First-principles data

Q: What does r²SCAN on HSE06 geometries give for C on N's site next to O on N's site in BN in F-43m (charge +1, spin 1/2, about C1 symmetry, nucleus: B with 3 N at 1.53 to 1.54 Å and 1 C at 1.72 Å, 1.72 Å from the atom with the most spin) (remark: in a test radical the isotropic part was over 25% off the all-electron value)?
A: The isotropic ¹¹B hyperfine coupling a is 22.0 MHz and the axial ¹¹B hyperfine coupling b (A∥ = a + 2b) is 13.4 MHz.